DFT results

monoclinic GaIn5Sb6 in No. 3, V_{Sb}× center (next to 4 In), 24 atoms/cell
functional: HSE06
computed E_gap (HOMO-LUMO): 0.000 eV

rhombohedral CMgTi2 in No. 166
functional: PBEsol+DMFT
computed band gap: 0.00 eV

tetragonal Au4Rh in No. 87
functional: PET-OMat-S (machine-learned potential)
bulk modulus: 153 GPa

Ti2NbGe2 in P4/mbm, neutral Nb-on-Ti antisite, 40-atom cell, from the pure elements
functional: vdW-DF-cx
remark: doubtful: it includes the strain energy of another functional's geometry
energy of formation: 0.35 eV

orthorhombic GePtZr in No. 62, (001) face, 7.7-Å-thick slab
functional: HSEsol
computed band gap: 0.00 eV

cubic Ni2Yb in No. 227, V_{Yb}× center, 24-atom host supercell, Ni-rich regime
functional: LDA
remark: doubtful
energy of formation: 0.97 eV

monoclinic AgCu4PdSn2 in No. 6, Pd_{Ag}× center, 32 atoms/cell
functional: SG4
electronic density of states near the Fermi level (within about 0.4 eV): 0.326 states/eV per atom

monoclinic As2Cs2Li3Na in No. 6, V_{Li}× center (next to 3 As, 1 Li and 2 Na), relative to the pure elements, supercell of 32 atoms
functional: PBEsol
energy of formation: 1.08 eV

AsSBr in P21/m, sheet, 2 layers
functional: rVV10
IP: 6.42 eV

orthorhombic CuPZr2 in No. 38, Ag_{Cu} center, substitution level 1/7
functional: PBEsol
remark: doubtful: it relaxed to a cell whose proportions differ from the given one's by over 8%
substitution energy: 1.04 eV

ZrRuCoGa in F-43m, neutral Ga vacancy, 32-atom cell
functional: r²SCAN
electronic density of states near the Fermi level (within about 0.4 eV): 0.454 states/eV per atom

cubic K5Li3O4 in No. 215
functional: HSE06
computed band gap: 3.46 eV